Simulation summary

## ScSi/BeTe(110) contact
r²SCAN results
interface energy: 0.41 J/m²

## indium replacing silicon at the interface of C54 TiSi$_{2}$(010) on Si(001), areal density 1.35 × 10¹⁴ cm⁻²
HSE06 results
remark: the contact is strongly strained; an idealized interface; the same calculation in r2SCAN failed its lab check
energy relative to the main interface site (in place of Si, in the interior of Si): 1.80 eV
energy relative to the main interface site (in place of Si, in the third atomic layer of Si): 0.63 eV
energy relative to the main interface site (in place of Si, in the first atomic layer of Si): 0.00 eV
energy relative to the main interface site (in place of Si, in the interior of C54-TiSi2): 1.55 eV

## Si(110) on CuInS$_{2}$(110)
r²SCAN+rVV10 results
work of separation: 2.12 J/m²
shortest distance across: 2.23 Å
interface dipole: 0.23 eV

## Zr$_{3}$Si/a-Al$_{2}$O$_{3}$ gate stack
r²SCAN results
remark: a learned potential made the glass; this method failed a lab check: effective work function on HfO₂
effective work function: 3.605 eV

## YNiBi(110) on Cu$_{2}$GeSe$_{3}$(010)
r²SCAN+rVV10 results
work of separation: 1.54 J/m²
shortest distance across: 2.24 Å
interface dipole: -1.07 eV

## V$_{2}$O$_{5}$(001)/NdCuS$_{2}$(001)
r²SCAN+rVV10 with HSE06 band edges results
remark: 4f levels left out
valence offset (film less substrate): -1.95 eV
conduction offset (film less substrate): -1.19 eV

## CuMnAs(001) deposited on BeO(10-10)
r²SCAN+rVV10 with HSE06 band edges results
remark: this method failed a lab check: a barrier's change between two metals on one substrate
electron barrier: 4.62 eV
hole barrier: 4.98 eV

## AgIr/a-SiO$_{2}$ gate stack
r²SCAN with HSE06 band edges results
remark: a learned potential made the glass; doubtful
hole barrier: 5.243 eV